Computed values

rev-vdW-DF2 predicts that monoclinic AgWP$_2$S$_6$ [P2/c] has a D(E) averaged from about 0.4 eV below to about 0.4 eV above E$_F$ of 0.162 states/eV per atom.
RS-DDH predicts that orthorhombic ordered Mg$_{0.5}$Zn$_{0.5}$SnO$_2$ [Imm2] has a calculated band-gap energy of 2.58 eV.
DFT-r2SCAN predicts that Mg3Zn3P4 [P-43m] has a m$_h$* (harmonic average over directions) of 0.312 m₀.
DFT-PBEsol predicts that monoclinic PdCu$_2$ [C2/m] (at a pressure of 16 GPa) has a D(E) averaged from about 0.2 eV below to about 0.2 eV above E$_F$ of 0.335 states/eV per atom.
HSE06+D3 predicts that orthorhombic C$_4$H$_6$O$_2$ [Fdd2] (at a pressure of 4 GPa) has a calculated band-gap energy of 6.18 eV.
PET-OMat-S (machine-learned potential) gives tetragonal LuFeSi [I4/mmm] a K$_0$ of 102 GPa.
DFT-PBEsol predicts that Ir5Cu2Ni [R-3m] has a D(E) averaged from about 0.2 eV below to about 0.2 eV above E$_F$ of 1.385 states/eV per atom.
DFT-PBEsol predicts that tetragonal Zr$_3$NbFe$_2$ [P4/mmm] (remark: without LO-TO splitting) has a highest-frequency Γ mode without LO–TO splitting of 252 1/cm.